Simulation summary

- monoclinic P21/c HfO₂ with 6.25% cation-site Al doping and 1.56% of O sites vacant for charge compensation, in-plane lattice fixed to the polar phase's (001) plane at 0% biaxial strain, most stable orientation of this phase, one Hf₃₀Al₂O₆₃ special quasirandom structure: DFT (LDA) (remark: not checked against measurements) shortest edge of the pseudocubic cell 4.959 Å, middle edge of the pseudocubic cell 5.167 Å, longest edge of the pseudocubic cell 5.200 Å
- Ti-doped t-ZrO₂ (P42/nmc, 6.25% Ti on cation sites), in-plane lattice fixed to the polar phase's (111) plane at +2% biaxial strain, most stable orientation of this phase, one Zr₃₀Ti₂O₆₄ special quasirandom structure: DFT-PBEsol (remark: not checked against measurements) shortest edge of the pseudocubic cell 5.071 Å, middle edge of the pseudocubic cell 5.093 Å, longest edge of the pseudocubic cell 5.231 Å
- monoclinic (P21/c) ZrO₂ with La on 3.12% and Ga on 3.12% of cation sites and compensating vacancies on 1.56% of O sites, fully relaxed Zr₃₀LaGaO₆₃ supercell, one special quasi-random structure: DFT (LDA) (remark: not checked against measurements) shortest edge of the pseudocubic cell 5.092 Å, middle edge of the pseudocubic cell 5.174 Å, longest edge of the pseudocubic cell 5.257 Å
- t-ZrO₂:Ba (P42/nmc) with 6.25% Ba on the cation sublattice and 3.12% charge-compensating V_O on the O sublattice, fully relaxed Zr₃₀Ba₂O₆₂ supercell, one special quasi-random structure: DFT (LDA) (remark: not checked against measurements; the tetragonal cell is distorted, and is tetragonal only on average) shortest edge of the pseudocubic cell 5.073 Å, middle edge of the pseudocubic cell 5.089 Å, longest edge of the pseudocubic cell 5.138 Å
- antipolar o-ZrO₂ (Pbca) with 3.12% Sr cation substitution compensated by 1.56% vacancies on the O sublattice, in-plane lattice fixed to the polar phase's (001) plane at +2% biaxial strain, most stable orientation of this phase, one Zr₃₁SrO₆₃ special quasirandom structure: DFT (r2SCAN) (remark: not checked against measurements) shortest edge of the pseudocubic cell 4.982 Å, middle edge of the pseudocubic cell 5.179 Å, longest edge of the pseudocubic cell 5.403 Å
- polar o-HfO₂ with 3.12% of the cations replaced by Ba and 1.56% of the O sites left vacant as compensation, in-plane lattice fixed to the polar phase's (001) plane at +2% biaxial strain, most stable orientation of this phase, one Hf₃₁BaO₆₃ special quasirandom structure: DFT (r2SCAN) (remark: not checked against measurements) shortest edge of the pseudocubic cell 4.987 Å, middle edge of the pseudocubic cell 5.134 Å, longest edge of the pseudocubic cell 5.375 Å
- Ca-doped monoclinic ZrO₂ (P21/c) with 3.12% of cation sites doped, charge-compensating O vacancies on 1.56% of O sites and uncompensated O vacancies on a further 3.12%, fully relaxed Zr₃₁CaO₆₁ supercell, one special quasi-random structure: DFT (r2SCAN) (remark: not checked against measurements; only r2SCAN+rVV10 found the lowest electronic state) shortest edge of the pseudocubic cell 5.157 Å, middle edge of the pseudocubic cell 5.222 Å, longest edge of the pseudocubic cell 5.327 Å
- P42/nmc HfO₂ containing 3.12 cation% Si and non-compensating O vacancies on 1.56% of the O sublattice, fully relaxed Hf₃₁SiO₆₃ supercell, one special quasi-random structure: DFT (r2SCAN) (remark: not checked against measurements; the tetragonal cell has distorted in this method) shortest edge of the pseudocubic cell 5.050 Å, middle edge of the pseudocubic cell 5.068 Å, longest edge of the pseudocubic cell 5.203 Å
- monoclinic (P21/c) Hf0.5Zr0.5O2 with Ce on 6.25% of the cation sites, clamped to the polar phase's (001) plane at -1% biaxial strain, in its own lowest orientation, one quasi-random Hf15Zr15Ce2O64 cell: r2SCAN+rVV10 (remark: not checked against measurements) shortest edge of the pseudocubic cell 5.016 Å, middle edge of the pseudocubic cell 5.218 Å, longest edge of the pseudocubic cell 5.325 Å
- La-doped monoclinic HfO₂ (P21/c) with 6.25% of cation sites doped, charge-compensating O vacancies on 1.56% of O sites and uncompensated O vacancies on a further 1.56%, fully relaxed Hf₃₀La₂O₆₂ supercell, one special quasi-random structure: DFT-PBEsol (remark: not checked against measurements) shortest edge of the pseudocubic cell 5.109 Å, middle edge of the pseudocubic cell 5.207 Å, longest edge of the pseudocubic cell 5.281 Å
- non-polar orthorhombic (Pbcn) Hf0.5Zr0.5O2 with Ge on 37.5% of the cation sites, stress-free, one quasi-random Ge12Hf10Zr10O64 cell: r2SCAN+rVV10 (remark: not checked against measurements) shortest edge of the pseudocubic cell 4.834 Å, middle edge of the pseudocubic cell 4.965 Å, longest edge of the pseudocubic cell 5.351 Å
- antipolar orthorhombic (Pbca) HfO2 with Al on 12.5% of the cation sites and Ta on 12.5% of the cation sites, stress-free, one quasi-random Hf24Al4Ta4O64 cell: r2SCAN+rVV10 (remark: not checked against measurements) shortest edge of the pseudocubic cell 4.930 Å, middle edge of the pseudocubic cell 5.003 Å, longest edge of the pseudocubic cell 5.158 Å